Simulation summary

We ran r2SCAN on an O atom (bonded to 2 Ga and 1 Zn; 3.42 Å from the defect) at interstitial H (charge +1; as a hydroxyl; nearest metals Ga at 2.4 Å, Zn at 2.6 Å, Ga at 2.7 Å, Ga at 3.3 Å and In at 3.4 Å) in amorphous InGaZnO_x (In/Ga/Zn molar ratio 1/2/1) (remark: not checked against measurements; a learned potential made the glass; without the cell's charged background, about 0.2 eV higher per unit of positive charge; with the core hole its sign may differ) and found that its initial-state O 1s core-level binding energy shift relative to the O average in the defect-free film is 0.28 eV and its defect-induced initial-state shift in the O 1s binding energy of the same atom is 0.13 eV. We ran r2SCAN on an O interstitial defect in platinum dialuminide (Fm-3m) (P_O2 = 1 bar, solid solution only, compounds not considered) (remark: not checked against measurements; the lowest interstitial has a host atom off its site, which may take a high barrier to reach; in the undisturbed crystal it would dissolve less, bind to vacancies more strongly and perhaps move faster; beyond the dilute limit, so only a formal value) and found that its log10 of the equilibrium concentration of dissolved O in atoms per host atom at 100 °C is 28.2, its log10 of the equilibrium concentration of dissolved O in atoms per host atom at 400 °C is 14.2 and its log10 of the equilibrium concentration of dissolved O in atoms per host atom at 800 °C is 7.8. We ran transition-state theory with Eckart tunneling on r2SCAN-D4//ωB97X-D3(BJ) on the homogeneous gas-phase abstraction Al(CH3CH(CH3)O)(CH3)2 + H ⟶ Al(CH3C(CH3)O)(CH3)2 + H2 and found that its log10 of the bimolecular rate constant in cm³/(molecule·s) at 100 °C (high-pressure limit) is -10.3, its log10 of the bimolecular rate constant in cm³/(molecule·s) at 200 °C (high-pressure limit) is -10.5, its log10 of the bimolecular rate constant in cm³/(molecule·s) at 300 °C (high-pressure limit) is -10.6 and its log10 of the bimolecular rate constant in cm³/(molecule·s) at 400 °C (high-pressure limit) is -10.6. We ran HSE06 at r2SCAN's lattice on a C dopant on an Al site complexed with a F dopant on an O site in α-aluminum oxide (R-3c) (charge +3, C1 symmetry, local vibrational mode: the 3rd highest of 3, mostly of atoms other than the defect's C and F) (remark: its lab check passed, but had no case like this) and found that its harmonic frequency is 1074 cm^-1. We ran harmonic transition-state theory on optB88-vdW//rev-vdW-DF2 on *MoBr2 + *H → *MoBr + *HBr on MoSi2(10-11) (hexagonal, Si-terminated) (remark: the same calculation in rev-vdW-DF2 missed its lab check on barriers) and found that its log10 k_fwd (s⁻¹ per site, unit coverages) at 200 °C is -0.1, its log10 k_fwd (s⁻¹ per site, unit coverages) at 300 °C is 2.3, its log10 k_fwd (s⁻¹ per site, unit coverages) at 400 °C is 3.9 and its log₁₀(k_−1/s⁻¹), reverse step, per site with θ = 1 for each reacting adsorbate, T = 300 °C is 11.9. When Ni on B's site in BN (F-43m) (net spin 3 μB at charge 0 and 2 μB at charge -1) is calculated with r2SCAN, the mass-weighted displacement ΔQ between charge states 0 and -1 is 0.75 amu^½ Å and the largest atomic displacement between the 0 and -1 charge states is 0.08 Å. We ran optB88-vdW//rev-vdW-DF2 on the SiH3CH3* → CH3* + SiH3* step on Si-terminated NbSi2(10-12) already holding 3.9 N(CH3)2* per nm² (surface cell area 1.53 nm²) (remark: the same calculation in rev-vdW-DF2 missed its lab check on clean surfaces' barriers; the surface itself rearranges; the layer rearranges into a higher form than its reference, and a lower one may exist; the clean surface was searched harder than the layer; it binds differently on the clean surface) and found that its coverage-induced shift of the transition-state energy from its clean-surface value, both relative to the gas phase is 1.37 eV. When InGaZnO4 (R3m) with Re on 11.1% of the Zn sites (1.4×10²¹ cm⁻³) (crystal with Ga and Zn in separate layers, periodic array of neutral dopants, at the undoped r2SCAN lattice, site symmetry 1, no spin-orbit coupling) is calculated with HSE06 on r2SCAN geometries (remark: not checked against measurements; another form is close in energy, and other methods may prefer it; one dopant per cell can't show mixed charge states), the free-electron density normalized to the dopant density (n/N_dop) is 1. When the recoil ejection of Zn(SH) from the surface of zinc-blende ZnS(110), with one H2S for each top Zn, a third of them split into SH and H (single trajectory, recoil energy 10.83 eV, whole Zn(SH) group kicked along the outward surface normal, 3 Zn–S bonds to the surface, group's Zn atom 2.71 Å below the topmost atom, 1.22 nm² cell, 0 K) is calculated with r2SCAN molecular dynamics, the vertical displacement of Zn(SH) at 12.85 fs is 0.590 Å, the vertical displacement of Zn(SH) at 22.99 fs is 1.03 Å, the vertical displacement of Zn(SH) at 35.73 fs is 1.56 Å, the vertical displacement of Zn(SH) at 48.92 fs is 2.07 Å, the vertical displacement of Zn(SH) at 62.12 fs is 2.55 Å and the vertical displacement of Zn(SH) at 77.52 fs is 3.05 Å. We ran optB86b-vdW on r2SCAN geometries on Ga diffusion by exchange with a vacancy in ScAl (Pm-3m) (Ga substituting for Sc together with an Sc vacancy as the initial state, whose lowest-energy solute-vacancy complex places Ga on an Al site) (remark: the same calculation in r2SCAN missed its lab check; the whole cell distorts, so it may depend on the cell's size; an upper bound) and found that its activation energy of diffusion at a fixed vacancy concentration is 0.93 eV. We ran r2SCAN+rVV10 on one Pt atom on free-standing pristine monolayer 1H-WSe2, at 2% biaxial tension (where it lands) (remark: this method missed its lab check) and found that its atom-to-midplane distance of the sheet is 2.72 Å. We ran rev-vdW-DF2 on CH3OH* → CH3O* + H* on Ru(0001) precovered with 11.8 O/nm² (surface cell area 1.02 nm²) (remark: this method missed its lab check on clean surfaces' barriers) and found that its intrinsic activation energy of the surface step, from the adsorbed reactant is 1.27 eV, its reverse activation barrier from the separately adsorbed products is 0.87 eV, its Ea,app (from the gas-phase reactant) is 0.55 eV and its coverage-induced shift of the transition-state energy from its clean-surface value, both relative to the gas phase is 0.57 eV. We ran r2SCAN+rVV10 on 1L-In2Te3 (α-In2Se3 type) (in a form with sixfold metals and the middle anion off-centre, on the polar form's lattice) (remark: not checked against measurements) and found that its ΔE_tot w.r.t. the polar polymorph is 51.25 meV per 5-atom cell. We ran HSE06//r2SCAN+rVV10 on Si0.5Ge0.5(100) with the buckled-dimer p(2×2) reconstruction, originally bare, with an adsorbed Cl density of 3.3 atoms nm⁻² (1.23 nm² surface cell) (remark: one random arrangement of the alloy; r2SCAN+rVV10 missed its lab check on level shifts) and found that its vacuum-level shift ΔE_vac from the unmodified surface, with the slab-interior potential as reference is 0.67 eV. When a substitutional Be impurity complexed with a substitutional Sn impurity in cubic diamond (carbon) (lowest-energy structure taken separately for each charge) is calculated with DD-r2SCAN, the lowest eigenvalue of the elastic dipole tensor in charge state 0 (positive for lattice expansion) is 23.5 eV, the middle principal value of the elastic dipole tensor Pij at q = 0 (positive = expands the crystal) is 58.0 eV and the maximum eigenvalue of the elastic dipole tensor Pij for q = 0 (positive = expansive) is 58.0 eV. When the product complex for the gas-phase ligand-exchange reaction WH2Cl4 + AlH3 → WH3Cl3 + AlH2Cl (multiplicity = 1) is calculated with r2SCAN-D4//ωB97X-D3(BJ) (remark: not checked against measurements), the ΔH_298 with respect to the isolated reactants is -224.2 kJ mol⁻¹. When gaseous W(CO)2(PH3) (name: dicarbonyl(phosphine)tungsten) is calculated with binary-encounter-Bethe (BEB) theory on G0W0 levels//ωB97X-D3(BJ) (remark: not checked against measurements), the σ_ion (total, electron impact, 50 eV) is 18.9 Å², the σ_ion (total, electron impact, 70 eV) is 19.6 Å², the σ_ion (total, electron impact, 100 eV) is 18.8 Å², the σ_ion (total, electron impact, 200 eV) is 14.8 Å², the σ_ion (total, electron impact, 500 eV) is 8.67 Å² and the σ_ion (total, electron impact, 1000 eV) is 5.25 Å². We ran HSE06 on a Cu dopant on a Zn site complexed with interstitial Zn in B4 zinc oxide (lowest-energy structure taken separately for each charge) (remark: not checked against measurements) and found that its P_min (q = +1, EF at VBM), lowest principal value of the elastic dipole tensor Pij (P > 0 for expansion) is 12.8 eV, its middle principal elastic dipole moment at charge +1, Fermi level at VBM (sign convention: positive expands the crystal) is 13.6 eV and its P_max(q = +1, EF = E_VBM), largest eigenvalue of the elastic dipole tensor (positive = expansion) is 17.5 eV. We ran rev-vdW-DF2 with HSE06 band edges on a Fe dopant on an Al site in Al7BN8 (Cm) (ordered alloy, 4b site with 4 N nearest neighbors at an average distance of 1.90 Å, chemical potentials set to those of the pure elements) (remark: not checked against measurements) and found that its formation energy with the Fermi level at midgap is 3.85 eV and its favored charge state for the Fermi level at the gap center is 0.00 e. We ran r2SCAN on C_O with added H near the a-HfO2/a-InGa3Zn2O8 interface (6.8 Å from interface 2 on the amorphous InGa3Zn2O8 side) (remark: one site in one model; one charge is only metastable; includes a wider rearrangement of the stack; an unsure charge correction; the same calculation in HSE06 missed its lab check) and found that its +3/+2 CTL referenced to the VBM of amorphous InGa3Zn2O8 is 2.94 eV. When the ligand transfer F* + CH3COOH → CH3COO* + HF, which hands CH3COO to a top Si atom (originally bonded to 3 O and 1 F) on (101) surface of α-cristobalite SiO2 with 4.9 F/nm² (1.63 nm² surface cell) is calculated with RPBE//r2SCAN+rVV10 (remark: not checked against measurements), the adsorption energy E_ads prior to reaction, with negative values for exothermic adsorption is 0.10 eV, the reaction energy ΔE = E(separated products) − E(separated reactants) is 0.75 eV, the energy of the adsorbed product state with respect to the separated reactants is 0.64 eV and the desorption energy of the volatile product is 0.12 eV. When an In atom (bonded to 5 O; 3.27 Å from the defect) at interstitial H (charge -1; as H on metal; nearest metals Zn at 1.6 Å, In at 2.2 Å, Zn at 2.4 Å, Zn at 3.1 Å and In at 3.3 Å) in amorphous In-Zn oxide (In:Zn = 1:2) is calculated with r2SCAN (remark: not checked against measurements; a learned potential made the glass; usually not the lowest form at this charge; without the cell's charged background, about 0.2 eV higher per unit of positive charge; with the core hole its sign may differ), the initial-state In 1s core-level binding energy shift relative to the In average in the defect-free film is 0.48 eV and the defect-induced initial-state shift in the In 1s binding energy of the same atom is -0.01 eV. We ran r2SCAN+rVV10 with HSE06 band edges on a W interstitial defect in α-molybdenum(VI) oxide (Pnma) (remark: a lower state may be missing; an unsure finite-size correction; a charge may not be stable; such peaks were too low in GaN) and found that its luminescence band maximum for radiative capture of a hole by the defect with charge +4 is 1.22 eV. When the band of the O-H stretch of OH bonded to Ga and Zn (one mode per cell) at the reacting site after the step O-H* + O-AlCl2* → (O)2AlCl* + HCl (earlier: AlCl3 monomer binds at O-H and loses Cl as HCl) on a-InGaZnO4 terminated by OH at an areal density of 6.9 nm⁻² (cell area 1.2 nm²) is calculated with PBEsol (remark: not checked against measurements; one small patch, and a learned potential made the glass; other bonds also changed, which the equation doesn't show; the product may have lower forms; rough, from few k-points), the integrated IR absorption intensity per cell, summed over both in-plane polarisations is 140 km/mol.